Simulation summary

Task: estimate the HSE12s result for AlNbO4 (I4_1md) (+2.25% shear strain between [001] and [100]).
Answer: calculated energy band gap 4.06 eV

Task: estimate the r2SCAN result for In3Al2GaSb6 (P31m) (+0.75% biaxial strain in the (0001) plane).
Answer: volume 32.5 Å^3/atom

Task: estimate the r2SCAN result for Cs2HgSnSe4 (I-4).
Answer: volume 36.6 Å^3/atom

Task: estimate the sX-LDA result for HfSnS2Se2 (Cm) (-4.5% uniaxial strain along [001]).
Answer: DOS within ~0.2 eV of EF 0.046 states/eV per atom

Q: What does LDA give for Ta2NbAsSb2 (Amm2)?
A: The volume is 19.2 Å^3/atom.

Q: What does HSE06 give for SrBiPO6 (P312) (on the lattice of BaBiPO6)?
A: The calculated energy band gap is 2.87 eV.

Task: estimate the MS-B86bl result for ordered Ge0.3Si0.7 (R3m).
Answer: calculated smallest valence-to-conduction band gap at the same k-point 1.588 eV

Q: What does PBEsol+DMFT give for NiIn2 (Fm-3m)?
A: The largest screened d-shell local moment in the paramagnetic phase is 0.037 μB, the maximum instantaneous local moment of a d shell is 0.942 μB and the quasiparticle mass renormalisation is 1.140.

Q: What does rVV10 give for AtCl3 (Cmc2_1) (remark: without LO-TO splitting)?
A: The highest Γ-point phonon frequency is 291 cm-1.

Q: What does PBEsol give for Fe4Al3 (I4/mmm)?
A: The volume is 12.1 Å^3/atom.

Task: estimate the Stillinger-Weber (force field) result for Cd2HgZnSe4 (Amm2).
Answer: volume 26.5 Å^3/atom

Task: estimate the LDA result for stannite Cu2CdSnS4 (I-42m).
Answer: minimum optical phonon frequency ω_min at the Γ point (imaginary modes negative) 62.59 cm-1

Task: estimate the PET-OMAD-S (machine-learned potential) result for Hf2Zr2Se7Te (Pm) (remark: doubtful: it includes the strain energy of another functional's geometry).
Answer: formation energy -1.27 eV/atom

Q: What does PET-MAD-S 1.6 (machine-learned potential) give for TaNb3C2P2 (P3m1)?
A: The minimum optical phonon frequency ω_min at the Γ point (imaginary modes negative) is 100.8 cm-1.

Q: What does evGW0@r²SCAN give for Cd3Hg2S4Te (Imm2)?
A: The calculated smallest valence-to-conduction band gap at the same k-point is 0.684 eV.

Q: What does HSE06 give for Cd2OS (Pnma)?
A: The volume is 19.2 Å^3/atom.